hexagonal germania, Se(O) defect | DFT-r2SCAN (remark: this charge state isn't settled) | d_min(Se–Ge), q = +1: 2.36 Å | distance of the Se atom from the lattice site, charge +1: 0.72 Å | d_min(Se–Ge), q = 0: 2.26 Å | distance of the Se atom from the lattice site, charge 0: 0.70 Å